monoclinic MgAg2SnSSe3 (Cm, No. 8) / GGA-PBEsol / Hill shear modulus 13.28 GPa / E_VRH 36.79 GPa / Poisson's ratio (Hill) 0.385 / polycrystalline longitudinal sound velocity 3.754 km/s / polycrystalline shear wave velocity 1.621 km/s / θD from elastic constants 184.6 K
cubic Nb2CrRu (Fm-3m, No. 225) / PET-OMAD-S (machine-learned potential) / Hill shear modulus 79.34 GPa / E_VRH 212.3 GPa / single-crystal elastic constant C11 378.7 GPa / single-crystal elastic constant C12 138.2 GPa / single-crystal elastic constant C44 59.69 GPa / Poisson's ratio (Hill) 0.338
NaAgCdSnO4 (I-4) / SevenNet-l3i5 (machine-learned potential) / Hill shear modulus 15.74 GPa / E_VRH 43.88 GPa / single-crystal elastic constant C11 79.74 GPa / single-crystal elastic constant C12 69.99 GPa / single-crystal elastic constant C13 58.49 GPa / single-crystal elastic constant C33 86.20 GPa
Li6SbAs (P4/mmm), 1 + 1 superlattice / PET-MAD-S 1.6+D3(BJ) (machine-learned potential) / Hill shear modulus 32.78 GPa / E_VRH 76.84 GPa / Poisson's ratio (Hill) 0.172 / polycrystalline longitudinal sound velocity 5.045 km/s / polycrystalline shear wave velocity 3.175 km/s / θD from elastic constants 419.9 K
orthorhombic LuScO2BrCl (Pmm2, No. 25) / rVV10 / Hill shear modulus 22.97 GPa / E_VRH 57.42 GPa / Poisson's ratio (Hill) 0.250
tetragonal ordered InP0.75Sb0.25 (I-42m, No. 121) / PET-OMat-S (machine-learned potential) / Hill shear modulus 28.10 GPa / E_VRH 71.22 GPa / single-crystal elastic constant C11 76.40 GPa / single-crystal elastic constant C12 38.63 GPa / single-crystal elastic constant C13 38.72 GPa / single-crystal elastic constant C33 73.91 GPa
orthorhombic ordered Hf0.5Zr0.25Ti0.25O2 (Cmm2, No. 35) / GGA-PBEsol / Hill shear modulus 104.2 GPa / E_VRH 270.3 GPa / Poisson's ratio (Hill) 0.298 / polycrystalline longitudinal sound velocity 7.069 km/s / polycrystalline shear wave velocity 3.793 km/s
monoclinic TaNbVN3 (Cm, No. 8) / PET-OMAD-S (machine-learned potential) / Hill shear modulus 206.9 GPa / E_VRH 506.8 GPa / Poisson's ratio (Hill) 0.225 / polycrystalline longitudinal sound velocity 7.564 km/s / polycrystalline shear wave velocity 4.508 km/s / θD from elastic constants 690.3 K
trigonal Ru3AlNi2 (P3m1, No. 156) / HSE / Hill shear modulus 122.8 GPa / E_VRH 316.6 GPa / single-crystal elastic constant C11 436.4 GPa / single-crystal elastic constant C12 160.8 GPa / single-crystal elastic constant C13 151.6 GPa / single-crystal elastic constant C33 449.9 GPa
hexagonal TiNbAlN (P-6m2, No. 187) / PET-MAD-S 1.6 (machine-learned potential) / Hill shear modulus 103.3 GPa / E_VRH 253.3 GPa / single-crystal elastic constant C11 263.1 GPa / single-crystal elastic constant C12 62.45 GPa / single-crystal elastic constant C13 118.4 GPa / single-crystal elastic constant C33 271.4 GPa
monoclinic MgCd5S4Te2 (Cm, No. 8) / GGA-PBEsol / Hill shear modulus 15.27 GPa / E_VRH 41.71 GPa / Poisson's ratio (Hill) 0.366 / polycrystalline longitudinal sound velocity 3.828 km/s / polycrystalline shear wave velocity 1.762 km/s / θD from elastic constants 196.3 K
trigonal Ti6CN5 (P-3m1, No. 164) / PET-OMat-S (machine-learned potential) / Hill shear modulus 162.4 GPa / E_VRH 405.4 GPa / single-crystal elastic constant C11 479.8 GPa / single-crystal elastic constant C12 156.4 GPa / single-crystal elastic constant C13 168.9 GPa / single-crystal elastic constant C33 462.7 GPa